Calculated properties

With DFT (PBEsol), we obtain for intergranular diffusion of Cl along the Σ5 (310)[001] symmetrical tilt boundary in fcc Rh (remark: the same calculation in r2SCAN missed its lab check; may depend on the cell's width) a migration barrier of the Cl interstitial or interstitialcy (along [001]) of 1.25 eV.